An As substitutional on O (As_O) (site 1 of 4) in Ba2ZnO3 (C2/c, #15) (1-in-12 replacement) was studied in DSH, where its theoretical gap between filled and empty levels equals 0.000 eV. A Sb substitutional on Te (Sb_Te) (next to 3 Hg and 1 Zn) in HgZnTe2 (Pmn21, #31) (1-in-16 replacement) was studied in rev-vdW-DF2, where its theoretical gap between filled and empty levels equals 0.000 eV. CdIn15P8As6Sb2 (P1, #1) was studied in r2SCAN, where its theoretical gap between filled and empty levels equals 0.000 eV. Within HSE06, In4GaAs3Sb2 (Cm, #8) is found to have a theoretical gap between filled and empty levels of 0.039 eV. Sb substituting for Ge in chalcopyrite CdGeAs2 (I-42d) (1 in 10) was studied in r2SCAN, where its theoretical gap between filled and empty levels equals 0.000 eV. A Sc substitutional on Cu (Sc_Cu) in copper metasilicate (Pmma, #51) (dopant: Sc, 12.5%) was studied in HSE06+D3(BJ) (remark: not the ground state), where its theoretical gap between filled and empty levels equals 0.000 eV, its net spin moment of the cell equals 6 μB and its largest spin moment on one atom equals 0.786 μB. A neutral vacancy on the Te sublattice (V_Te) (next to 4 Zr) in a sheet of zirconium tritelluride (supercell size: 32 atoms) was studied in r2SCAN, where its theoretical gap between filled and empty levels equals 0.000 eV. Within HSE06, a P substitutional on Te (P_Te) in LaBiTe (P4/nmm, #129) (1-in-8 replacement) is found to have a theoretical gap between filled and empty levels of 0.000 eV. Within r2SCAN, a Zn substitutional on In (Zn_In) in InAlB2P4 (Pmm2, #25) (1-in-4 replacement) is found to have a theoretical gap between filled and empty levels of 0.000 eV. Sb substituting for Se (site 2 of 2) in Cd2Hg3S3Se2 (Imm2) (1 in 6) was studied in r2SCAN, where its theoretical gap between filled and empty levels equals 0.000 eV. A neutral vacancy on the Y sublattice (V_Y) in Na2YScSe4 (P2/m, #10) (supercell size: 32 atoms) was studied in DD-RSH-CAM, where its theoretical gap between filled and empty levels equals 0.000 eV, its net spin moment of the cell equals 3 μB and its largest spin moment on one atom equals 0.491 μB. Li substituting for Zn (next to 4 S) in Mg2Zn2S3Se (R3m) (1 in 8) was studied in HSE06, where its theoretical gap between filled and empty levels equals 0.000 eV.